r²SCAN predicts that Pt in Fm-3m (remark: doubtful) has a mean density of states in a window of roughly ±0.4 eV centred on EF of 1.462 states/eV per atom. optB88-vdW gives Pt3Pd3GeSi2 in P31m a mean density of states in a window of roughly ±0.4 eV centred on EF of 0.213 states/eV per atom. GGA-PBEsol predicts that a substitutional zirconium impurity at the hafnium site (site 1 of 3) in Hf5TiN6 in P4/mmm (10% Zr) has a mean density of states in a window of roughly ±0.4 eV centred on EF of 0.329 states/eV per atom. rev-vdW-DF2 predicts that InLiO in P4/mmm (under -1.5% of biaxial strain in the (001) plane (on the ordered crystal's own axes)) has a mean density of states in a window of roughly ±0.4 eV centred on EF of 0.166 states/eV per atom.